amorphous ternary oxide containing indium and gallium in a mole ratio of 1 to 2, O atom (bonded to 2 In and 1 Ga; 3.88 Å from the defect) at interstitial H (charge -1; as a hydroxyl; nearest metals Ga at 2.5 Å, Ga at 2.5 Å, Ga at 2.5 Å, Ga at 2.6 Å and In at 2.8 Å)
functional: LAK on r2SCAN geometries
remark: such values missed their lab check; a learned potential made the glass; metals trap two of the electrons, and in HSE06 such forms are almost never as stable as charge +1; includes a lasting rearrangement of the glass
¹⁷O QCC (C_Q): 3.90 MHz

amorphous In-Ga-Zn oxide (In:Ga:Zn = 2:3:1), O atom (bonded to 1 In and 2 Ga; 3.36 Å from the defect) at interstitial H (charge -1; as a hydroxyl; nearest metals In at 2.6 Å, Ga at 2.6 Å, In at 2.7 Å, Ga at 2.8 Å and In at 2.8 Å)
functional: HSE06 on r2SCAN geometries
remark: such values missed their lab check; a learned potential made the glass; metals trap two of the electrons, and in HSE06 such forms are almost never as stable as charge +1; includes a lasting rearrangement of the glass
¹⁷O QCC (C_Q): 5.34 MHz